## RuPtNi2Ge4 (Pm, monoclinic), biaxially strained by -0.75% in the (010) plane
LDA results
cell length a: 5.550 Å
b-axis lattice constant: 3.296 Å
c-axis lattice parameter: 6.073 Å
crystal density: 10.52 g/cm3
mean nearest-neighbour distance: 2.367 Å
d_min(Pt–first shell): 2.433 Å

## Zr2Ti2VN5 (R-3m, rhombohedral), (0001) in-plane biaxial strain of +1.6%, no out-of-plane cell relaxation
SevenNet-0 (machine-learned potential) results
energy difference ΔE with respect to the unstrained lattice: 8.336 meV/atom
mean in-plane stress (negative in compression): 7.801 GPa

## Cs4PdNiBi4 (C2/m)
WC results
formation energy from the elements: -0.37 eV per atom

## YInSi2O7 (C2, monoclinic)
GLLB-SC results
calculated band gap: 6.44 eV

## AgAlPt3O8 (R3m, rhombohedral), biaxially strained by +2% in the (0001) plane
GGA-PBEsol results
V/N: 11.9 Å^3/atom

## NaCdVF6 (P-31c, trigonal)
r²SCAN results
magnetic moment per atom: 0.22 Bohr magnetons per atom

## NbW3Se4Te4 (Pm, monoclinic)
r²SCAN+rVV10 results
remark: doubtful
near-Fermi-level density of states (DOS, window half-width ≈ 0.4 eV): 0.296 states/eV per atom

## PdAg3Au2Sn2 (Pm, monoclinic), biaxially strained by +1% in the (010) plane
GGA-PBE results
near-Fermi-level density of states (DOS, window half-width ≈ 0.2 eV): 0.305 states/eV per atom
energy difference ΔE with respect to the unstrained lattice: 0.972 meV/atom
mean in-plane stress (negative in compression): 0.922 GPa

## B1 GaP
MACE-MPA-0 (machine-learned potential) results
isotropic shear modulus μ (Hill approximation): 55.46 GPa
Young's modulus E in the Hill approximation: 138.4 GPa
E − EZB: 355.0 meV/atom
ν_VRH: 0.248
vL (polycrystal): 5.772 km/s
polycrystalline transverse sound velocity: 3.341 km/s
experiment: GaP (F-43m): shear modulus = 56.5 GPa, Young's modulus = 139 GPa (polycrystal, 298 K), Poisson's ratio = 0.305 (298 K), longitudinal speed of sound = 6.33 km/s, transverse speed of sound = 3.75 km/s

## orthorhombic FeB4, biaxially strained by +3% in the (010) plane
vdW-DF-C09 results
near-Fermi-level density of states (DOS, window half-width ≈ 0.2 eV): 0.317 states/eV per atom

## 2H-WSe2, biaxially strained by -0.5% in the (0001) plane
PBE+D3(BJ) results
lattice strain Δd/d0 of the (0001) planes: 0.202 %

## bronze-phase TiO2, (100) in-plane biaxial strain of +1.5%, no out-of-plane cell relaxation
MACE-MPA-0 (machine-learned potential) results
energy difference ΔE with respect to the unstrained lattice: 6.204 meV/atom
mean in-plane stress (negative in compression): 5.175 GPa